First-principles data

DFT-r2SCAN gives InAl2Ga3PAs5 (space group Cm, No. 8) a directionally averaged hole effective mass (harmonic mean) of 0.178 m₀ and an energy relative to the composition-weighted average of InAl5PAs5 and InGa5PAs5 in their Cm forms of 1.500 meV/atom.
DFT-r2SCAN gives BaSrAl4S4Se4 (space group C222, No. 21) a directionally averaged hole effective mass (harmonic mean) of 0.846 m₀, a Hill shear modulus of 20.94 GPa, a Young's modulus E in the Hill approximation of 52.44 GPa, an energy relative to the composition-weighted average of BaAl2S2Se2 and SrAl2S2Se2 in their Cccm forms of 2.425 meV/atom, a Poisson's ratio (Hill) of 0.252 and a longitudinal wave speed cL in a polycrystal of 4.265 km/s.
DFT (LDA) gives Cs2K2Mg4SbAs3 (space group I4mm) a directionally averaged hole effective mass (harmonic mean) of 0.566 m₀.
DFT-PBEsol gives SrCaNCl (space group R3m, No. 160) (remark: doubtful) a directionally averaged hole effective mass (harmonic mean) of 2.459 m₀.
DFT-r2SCAN predicts that Ca3PClI2 (space group P4/mmm) has a directionally averaged hole effective mass (harmonic mean) of 0.389 m₀, a Hill shear modulus of 23.82 GPa, a Young's modulus E in the Hill approximation of 58.72 GPa, a C11 of 88.64 GPa, a C12 of 15.69 GPa and a C13 of 10.54 GPa.
DFT-PBEsol gives ZnSc2SnN4 (space group Pm, No. 6) (remark: doubtful) a directionally averaged hole effective mass (harmonic mean) of 1.617 m₀.
DFT-PBEsol gives Ba2SrIn2P4 (space group C2/m) a directionally averaged hole effective mass (harmonic mean) of 0.595 m₀.
DFT-PBEsol gives VH4O2ICl (space group Cm, No. 8) (remark: not the ground state; doubtful) a directionally averaged hole effective mass (harmonic mean) of 3.525 m₀.
GAM gives a two-dimensional crystal of LaAt3 (space group Cmcm, No. 63) (1 layer) a directionally averaged hole effective mass (harmonic mean) of 0.363 m₀.
vdW-DF-cx predicts that InGa2Te3 (space group C2/m) has a directionally averaged hole effective mass (harmonic mean) of 0.393 m₀.
DFT-PBEsol gives Cu4Al3GaO8 (space group C2/m, No. 12) (remark: doubtful) a directionally averaged hole effective mass (harmonic mean) of 4.326 m₀.
MS-PBEl gives Os2Sb2TeS (space group P-1, No. 2) a directionally averaged hole effective mass (harmonic mean) of 0.616 m₀.
BEEF-vdW predicts that Sr8Te3SeH8 (space group C2/m) (remark: doubtful) has a directionally averaged hole effective mass (harmonic mean) of 0.694 m₀.
r2SCAN+D3(BJ)-ATM gives KCaClBr2 (space group Cmcm, No. 63) a directionally averaged hole effective mass (harmonic mean) of 1.415 m₀.
rVV10 gives Mo2S3Te (space group C2/m, No. 12) a directionally averaged hole effective mass (harmonic mean) of 1.003 m₀, a Hill shear modulus of 29.78 GPa, a Young's modulus E in the Hill approximation of 74.56 GPa and a Poisson's ratio (Hill) of 0.252.
DFT-r2SCAN gives CuCd2GaTeS3 (space group Cm, No. 8) a directionally averaged hole effective mass (harmonic mean) of 0.454 m₀ and an energy relative to the composition-weighted average of CuCd2GaTe4 and CuCd2GaS4 in their I-42m forms of 29.35 meV/atom.
rVV10 gives Hf3Ti2S10 (space group C2/m) a directionally averaged hole effective mass (harmonic mean) of 0.639 m₀.
TASK predicts that Cu3VSTe3 (space group R3m) has a directionally averaged hole effective mass (harmonic mean) of 0.428 m₀.
r2SCAN+rVV10 gives Ca2Zn2S3O (space group Pmm2, No. 25) a directionally averaged hole effective mass (harmonic mean) of 0.468 m₀.
revTPSS predicts that TlHfS2Cl (space group P2_1/m, No. 11) (remark: doubtful) has a directionally averaged hole effective mass (harmonic mean) of 1.080 m₀.
r2SCAN+D3(BJ) predicts that Bi2IBr5 (space group P1, No. 1) (remark: doubtful) has a directionally averaged hole effective mass (harmonic mean) of 1.559 m₀.
DFT-PBEsol gives AgZnAsO4 (space group I-4, No. 82) (remark: doubtful) a directionally averaged hole effective mass (harmonic mean) of 2.186 m₀.
SOGGA gives a two-dimensional crystal of UO2F2 (space group R-3m, No. 166) (4 layers) a directionally averaged hole effective mass (harmonic mean) of 4.773 m₀.
MS1 gives Ga3TeSeS (space group Cm, No. 8) a directionally averaged hole effective mass (harmonic mean) of 0.467 m₀.